Q: What does DFT-PBE give for InGaSb2 in P3m1?
A: The formation energy is -0.11 eV/atom.

Q: What does PBEsol+D3(BJ) give for SnGeS2Se2 in P3m1 (1:1 superlattice)?
A: The formation energy is -0.36 eV/atom.